DFT results

According to DFT-r2SCAN, Y8P6N in Fm-3m has a shear modulus of elasticity of 60 GPa and a Young's modulus (Y) of 147 GPa.
According to DFT-r2SCAN, the (102) surface plane of zinc gold indium telluride Zn2AuInTe4 in I-4 has a surface energy per unit area of 0.3 J/m^2.
At the DD-r2SCANH with spin-orbit coupling level, La2Hf2O5S2 in I4/mmm shows a DD-r²SCANH Eg(min. direct) − Eg(fundamental) of 0.00 eV.
According to r2SCAN+U, the barium vanadium oxide BaV4O9 in P2/c has a heat of formation of -2.7 eV atom⁻¹.
At the DFT-HSE06 level, BaWO4-II shows a calculated electronic band gap of 5.2 eV.
According to r2SCAN+U, Co3(C2O4)(SeO3)2 in C2/m has a ρ_calc of 4.12 g/cm³ and an energy relative to competing phases of 102 meV/atom.
According to r2SCAN, at 300 K with vibrations, the lutetium zirconium oxide Lu4Zr3O12 in P-1 has a V(300 K) from r2SCAN with phonon contributions of 12.85 A^3/atom.
According to Boltzmann equation in the hybrid HSE06, BaAs2O6 in P-31m (temperature: 300) has a HSE06-BTE ⟨κl⟩ at 300 K of 11.65 W/(m·K), a phonon thermal conductivity κph at 300 K in the direction of poorest heat conduction, calculated with HSE06 of 5.15 W/(m·K), a κL,max/κL,min (HSE06, 300 K) of 2.9, a mean fractional phonon linewidth ⟨Γ/ω⟩ at T = 300 K from HSE06 of 1.0 % and a coherence fraction κC/κL at 300 K (HSE06, BTE) of 2.07 %.
At the r2SCAN+DMFT at 600 K with a fixed double counting level, the cobalt nickel boride Co2NiB in Pnma (double counting: fixed, bands: r2scan, kelvin: 600) shows a change in resistivity ρ on lowering the assumed scattering rate from Γ to Γ/10 of 29 % and a paramagnetic DMFT electronic thermal conductivity at 600 K of 18.5 W/(m·K).
According to DFT-r2SCAN, the iron cobalt germanide Fe3CoGe4 in R3 has a heat of formation of 0.1 eV atom⁻¹.
At the DFT-HSE06 level, ordered In0.2Al0.8N in P2_1 (temperature: 300, grain: 20) shows a largest principal value of the lattice thermal conductivity tensor at 300 K (HSE06, phonon BTE) of 80.47 W/(m·K), an average isotopically pure lattice thermal conductivity at 300 K (BTE, HSE06) of 70.55 W/(m·K), a proportion of heat-carrying phonon scattering due to 4-phonon interactions at 300 K (Peierls-Boltzmann equation, HSE06 hybrid functional) of 2.0 %, a Λ at κ_cum/κL = 0.5 (HSE06 phonon BTE, 300 K) of 883.6 nm, a HSE06 lattice thermal conductivity in the a direction at 300 K from the phonon BTE of 66.52 W/(m·K) and a lattice thermal conductivity along the b axis at 300 K from the Boltzmann transport equation with HSE06 of 80.47 W/(m·K).
At the Boltzmann equation in r2SCAN level, ordered Mg0.5Zn0.5Cl2 in I4_1cd (temperature: 300) shows a κl,avg (300 K, phonon BTE, r2SCAN) of 0.32 W/(m·K), a lowest directional κL at 300 K (r2SCAN, phonon BTE) of 0.28 W/(m·K), a lattice thermal conductivity anisotropy ratio κ_max/κ_min at 300 K (BTE, r2SCAN) of 1.39, a r2SCAN average phonon linewidth-to-frequency ratio at 300 K of 5.1 % and an off-diagonal share of κ_lat at 300 K with the r2SCAN meta-GGA of 61 %.